| Formula | Space group | Case | Functional | Remark | Calculated maximum gap around the Fermi energy [eV] | Calculated highest occupied to lowest unoccupied eigenvalue gap [eV] |
|---|---|---|---|---|---|---|
| Fr2TlTaO4 | Imm2 | - | DSH | - | 6.100 | 6.100 |
| In2TeS4 | I4/m | - | PBE0 | - | 3.078 | 3.078 |
| ordered PbS0.8Se0.2 | I4/m | As_Se, 1 in 4 | DFT (LDA) | - | 0.210 | 0.000 |
| K3AuSn4 | Pmmn | - | TASK | - | 0.981 | 0.981 |
| La2ScAlO6 | P21/c | Sr_Sc, 1 in 4 | DFT-r2SCAN | - | 4.637 | 0.000 |
| BaPbOsO6 | P312 | neutral Pb_i, 27-atom cell | DD-r2SCANH | doubtful | 0.974 | 0.974 |
| RbCuO2 | C2/c | Cs_Rb, 1 in 8 | DSH | - | 5.447 | 5.447 |
| Rb3KZn2Ge2 | Pm | Cs_Rb (site 3 of 3), 1 in 12 | DFT-r2SCAN | - | 0.692 | 0.692 |